First-principles data

We ran WC on ZrTiSi₂ in No. 11 ((100) plane strained biaxially by +2%) and found that its density of states within about 0.2 eV of the Fermi level is 0.292 states/eV per atom.

When FePt2Ni4 in R-3m (-0.8% biaxial strain in the (0001) plane) is calculated with PBE, the net moment is 0.86 μB/atom.

When La₂HgSnO₆ in No. 123 is calculated with PBEsol, the density is 7.864 g/cm³, the mean distance to the nearest neighbour is 2.199 Å, the lattice constant a is 4.142 Å, the lattice constant c is 8.532 Å and the mean distance from the Hg site to its 6 nearest neighbours is 2.145 Å.

We ran PBE+D3(BJ) on MoSeTe in No. 187 and found that its bulk modulus is 53 GPa.

When a sheet of WMoO6 (-1.5% biaxial strain in its plane) is calculated with LDA, the energy relative to the unstrained cell is 6.728 meV/atom and the mean in-plane stress, positive in tension is -4.260 N/m.

We ran MACE-MPA-0 (machine-learned potential) on ScAlN₂ in No. 123 ((110) plane strained biaxially by +1.6%, remaining dimensions unchanged) and found that its energy relative to the unstrained cell is 8.136 meV/atom and its mean in-plane stress, positive in tension is 7.640 GPa.

We ran r²SCAN on Sn₂ZnO₃ in No. 12 ((001) plane strained biaxially by +2%) and found that its theoretical smallest direct gap is 2.010 eV.

We ran PBEsol on β-K₂Hg₃Sn₂S₈ and found that its hole mass (harmonic mean over directions) is 0.919 m_e.

We ran PBEsol on CoNiAl2 in R3m and found that its volume is 12.5 Å³/atom.

When TiTaW₂Mo₄ in No. 123 ((001) plane strained biaxially by +1.5%) is calculated with vdW-DF2, the density of states within about 0.2 eV of the Fermi level is 0.654 states/eV per atom, the energy relative to the unstrained cell is 9.554 meV/atom and the mean in-plane stress, positive in tension is 5.840 GPa.

When Ni3Cu3InSn in Pmm2 (on the lattice of Ni3Au3InSn) is calculated with r²SCAN, the mean distance to the nearest neighbour is 2.462 Å and the mean distance from the Cu site to its first shell of neighbours is 2.820 Å.

When Cd₂HgS₃ in No. 44 is calculated with Stillinger-Weber (force field), the volume is 24.9 Å³/atom.